Calculated properties

| crystal | symmetry | case | theory | result |
|---|---|---|---|---|
| Tb₃FeNi₂C₃ | Cccm, no. 66 | - | r²SCAN | ΔE_f -0.43 eV atom⁻¹ |
| LuCuO₃ | P2₁/c, no. 14 | - | r2SCAN+U | ΔE_f -2.26 eV atom⁻¹ |
| Co2Be | I4/mcm | (111) surface | r²SCAN | E_surf 2.67 J/m² |
| Ba₃FeTiN₄ | C2/c, no. 15 | compare: mixture | RPBE | V_0 (RPBE) 20.70 A^3/atom; energy of formation E_f at the RPBE level -0.756 eV atom⁻¹; maximum local magnetic moment (RPBE) 2.04 Bohr magnetons |
| SrBiNbO₅ | P-1, no. 2 | - | r²SCAN | density ρ 6.93 g/cm³; E_compound − E_competing phases 15 meV atom⁻¹; E_coh 5.68 eV atom⁻¹ |
| Zn₂In₂NbN₅ | R-3m, no. 166 | - | r²SCAN | calculated direct band gap 0.23 eV |
| NaReSiO6 | P21/c | - | r²SCAN | ΔE_f -2.29 eV atom⁻¹ |
| GdNbSiN4 | P21/c | - | r2SCAN+rVV10 | ΔE_f -1.35 eV atom⁻¹ |
| Ca3AsP | R3c | - | diffusion Monte Carlo on cohesion (with LDA's fixed nodes, against r2SCAN) | DMC correction to the cohesive energy -0.26 eV atom⁻¹ |
| NbAl2C3 | R3m | - | r2SCAN+rVV10 | ΔE_f -0.26 eV atom⁻¹ |
| MnCuP | Pnma, no. 62 | - | HSE06 | calculated direct band gap 0.63 eV |
| CoGeS₃ | I4₁/amd, no. 141 | - | HSE06 | calculated energy gap 0.00 eV |